First-principles data

Ba$_3$V$_2$O$_3$S$_4$ (P6$_3$, No. 173) / r2SCAN+rVV10 / ρ 4.35 g cm⁻³ / E$_{hull}$ (compound itself excluded from the hull) -23 meV/atom / cohesive energy of the solid 5.56 eV per atom
Ca$_2$HoBiMn$_4$O$_{12}$ (Pm, No. 6) / r2SCAN / ρ 6.62 g cm⁻³ / E$_{hull}$ (compound itself excluded from the hull) 13 meV/atom / density of states at the Fermi level 0.16 per eV per atom